First-principles data

We ran r2SCAN+rVV10 on tetragonal PaAs2(001) deposited on cubic SrS(100) (remark: this method failed a lab check: work of separation) and found that its interface separation energy is 0.43 J m⁻².
When cubic ZrIr3(100) deposited on β′-TaRu(101) is calculated with r2SCAN+rVV10, the interface separation energy is 5.78 J m⁻², the shortest nearest-neighbor distance across the interface is 2.43 Å and the contact potential difference (CPD) is 0.47 eV.